[r2SCAN+rVV10//rev-vdW-DF2] surface reaction Mo(NH₃)F₃(ads) → MoF₃(ads) + NH₃(ads) on Mo/N-terminated β-Mo₂N(001) (remark: this method puts whole depositions too far uphill; the program warned about an electronic state): reaction energy (each species adsorbed separately) = -0.05 eV
[r2SCAN+rVV10] Si₃₂P₄O₇₄ supercell representing PSG with Si/P = 8, reaction Si-O + HBr → Si-Br + H-O of one molecule with one Si-O bond, at one 1.61 Å bond picked as typical, with the attacked Si bonded to 4 O, and the leaving O to 2 Si at an angle of 158° to the bond (remark: this method missed its lab check on reaction energies; the glass is a bond-switching model): reaction energy (from the free gas and the empty glass, negative if favourable) = 0.66 eV
[optB88-vdW//rev-vdW-DF2] the reaction CHOH* → COH* + H* on Pt(111) (remark: not checked against measurements): reaction energy (each species adsorbed separately) = -0.48 eV
[rev-vdW-DF2] *SiCl(CH₃)₃ → *Si(CH₃)₃ + *Cl over Co(0001) (remark: not checked against measurements): reaction energy (each species adsorbed separately) = -0.81 eV
[rev-vdW-DF2] the reaction Ru(CH3NC(CH3)NCH2)(Me-amd)(CO)2* → Ru(Me-amd)(CO)2* + CH3NC(CH3)NCH2* on Ru(10-11), Me-amd: N,N'-dimethylacetamidinate (remark: this method puts whole depositions too far uphill): reaction energy (each species adsorbed separately) = -0.95 eV
[RPBE//rev-vdW-DF2] loss of one B atom from adsorbed BBB to the surface, forming B2* and B*, on Si-terminated MoSi₂(112) in the tetragonal phase (remark: not checked against measurements; the surface itself rearranges; an adsorbed atom has sunk below the surface): reaction energy (each species adsorbed separately) = 0.35 eV
[r2SCAN+rVV10] amorphous HfO2 with 6.7 OH per nm², reaction MoCl5 → MoCl4* + Cl* at a full inhibitor layer of acetylacetone (enol) (bound by Hacac + OH* → C5H7O2* + H2O; 3.3 per nm²), less one molecule per cell,, 1.19 nm² cell (remark: not checked against measurements; one patch of a glass that a learned potential made; other bonds change too): reaction energy (from the separated reactants to the adsorbed products) = -1.89 eV
[rev-vdW-DF2] the reaction N2H4* + F* → NH2NH* + HF* on Mo(321) (remark: not checked against measurements): reaction energy (each species adsorbed separately) = 0.99 eV
[RPBE//rev-vdW-DF2] SiHF₃* dissociation to SiHF₂* and F* on C54-phase TiSi₂(131) with mixed Si/Ti termination (indexed with a < b < c) (remark: not checked against measurements): reaction energy (each species adsorbed separately) = -0.91 eV
[RPBE//r2SCAN+rVV10] H-covered Si(001)-2×1 doped with a single Ga atom at the first atom's dimer-partner site, reaction H* + H* → H2(g) (recombinative desorption) at neighbouring atoms of two dimers in one row (Si-H and Si-H), no H on Ga, 2.36 nm² cell (remark: not checked against measurements): reaction energy (to the separated products) = 2.05 eV, reaction energy (to the adsorbed products, before desorption) = 2.06 eV, desorption energy of the gaseous product = -0.01 eV
[rev-vdW-DF2//r2SCAN+rVV10] Ir(111) with 3.9 O per nm² on its terrace, etch step *IrO + *O → IrO2(g) (the Ir is an adatom, and takes O from the terrace), 1.02 nm² cell (remark: not checked against measurements; a structure isn't fully relaxed): reaction energy (to the adsorbed product in its lowest form found) = -0.23 eV
[rev-vdW-DF2//r2SCAN+rVV10] a-Si₃N₄ with an areal density of 4.3 per nm² for NH₂ and 4.3 per nm² for NH, reaction [C2H3O2]* + Mo(cht)(CO)3 → [C2H3O2]Mo(cht)(CO)2* + CO (Mo(cht)(CO)3 = tricarbonyl(cycloheptatriene)molybdenum) at a full inhibitor layer of acetic acid (bound by AcOH + NH2* → C2H3O2* + NH3; 4.3 per nm²), 1.16 nm² cell (remark: not checked against measurements; its edge-sharing tetrahedra may be unusually reactive; one patch of a glass that a learned potential made; the slab has a lower form): reaction energy (from the separated reactants to the adsorbed products) = 0.69 eV, reaction energy (from the separated reactants to the separated products) = 0.86 eV